Computed values

an M-phase (P21/c) ZrO2 (001) film with 6 layers of metal ions and vacuum on both sides (2x1 cell, bare film, Sn-doped at 1 Zr sites, cell area 54 Å², dopants in the 2nd cation layer) was studied in PBEsol on r2SCAN+rVV10 geometries (remark: the same calculation in r2SCAN+rVV10 missed its lab check), where its segregation energy from the film's middle (negative if favorable) equals -0.001 eV per Sn.